Computed values

| compound | space group | case | functional | result | lab value |
|---|---|---|---|---|---|
| ZnTe | - | (001) in-plane biaxial strain of +1% | LAK | hole mass (harmonic mean over directions) 0.232 m_e; energy relative to the unstrained cell 1.750 meV/atom; mean in-plane stress, positive in tension 0.623 GPa | unstrained ZnTe (zinc blende, F-43m): hole mass 0.6 m_e (single value) |
| SrSnGe | P-6m2 | - | PBEsol | elastic constant C44 21.70 GPa; Drude plasma energy (mean over directions) 4.987 eV; Drude plasma energy (in the basal plane) 5.535 eV; Drude plasma energy (along c) 3.655 eV; resistivity times mean free path, ρλ (mean over directions) 16.78 10⁻¹⁶ Ω m²; resistivity times mean free path, ρλ (in the basal plane) 14.10 10⁻¹⁶ Ω m² | - |